First-principles data

* Cd3SiO5 [P4/nmm], Cr on Cd's site, site 2c at 0.25 0.25 0.46: r²SCAN with HSE06 band edges (remark: further charges may be stable) (3+/2+) level relative to the valence band maximum 0.61 eV, (3+/2+) level's depth below the conduction band minimum 1.91 eV, (2+/+) level relative to the valence band maximum 1.39 eV, (2+/+) level's depth below the conduction band minimum 1.13 eV
* tetragonal ordered Hg0.4Cd0.4Zn0.2Te [I-4m2], tellurium-site vacancy, on the 2c site with fractional coordinates (0, 0.5, 0.25): DD-RSH-CAM (2+/0) level relative to the valence band maximum 0.57 eV, (2+/0) level's depth below the conduction band minimum 0.58 eV